First-principles data

Task: estimate the r2SCAN+rVV10 on r2SCAN geometries result for an excess Rh atom in non-crystalline Sc2O3 (q = +1, midgap Fermi level, mean over the most stable site in each supercell) (remark: not checked against measurements; a learned potential made the glass; the glass settled further in some cells).
Answer: heat of solution relative to bulk Rh 1.82 eV and dissolution energy with respect to a free Rh atom -3.97 eV

Task: estimate the r2SCAN+rVV10//rev-vdW-DF2 result for the reaction Ni(Me-amd)2* → Ni(Me-amd)* + Me-amd* on Al/Ni-terminated NiAl(110) precovered with 11.0 H per nm² (1.64 nm² cell, Me-amd: N,N'-dimethylacetamidinate) (remark: the same calculation in rev-vdW-DF2 missed its lab check on clean surfaces' barriers; the barrier may be far too high, as the path may not begin at the reactant's lowest pose; it binds differently on the clean surface).
Answer: ΔE_TS relative to the clean surface (gas-phase reference for both) 0.76 eV

Task: estimate the HSE06 ΔSCF on r2SCAN+rVV10 geometries result for a surface O atom (bonded to Si, and to Fe of the adsorbate; 0.3 Å below the adsorbate-free surface's top heavy atom) beside the adsorbed product of the step O-H* + Fe(iPr-amd)2 → O-Fe(iPr-amd)* + HiPr-amd (iPr-amd = N,N'-diisopropylacetamidinato) on (101) face of alpha-cristobalite SiO2 carrying 4.9 hydroxyls per square nanometre as single silanols (surface coverage 0.61 nm⁻²) (remark: its lab check passed, but had no case like this; the product may have lower forms).
Answer: binding energy E_b of the oxygen 1s level with respect to the vacuum level of the surface without adsorbates (calibrated to one measured line) 535.86 eV and O 1s BE shift from the substrate signal -2.09 eV

Task: estimate the HISS result for the F-Sn pair (F_i–Sn_Si) in elemental silicon (μ_tot(q = 0) = 1 μB, μ_tot(q = -1) = 0 μB, q = 0 in a metastable atomic configuration) (remark: one charge is never the lowest (negative U); this method missed its lab check).
Answer: E(−1/0) - E_VBM 0.41 eV and E_CBM - E(−1/0) 1.01 eV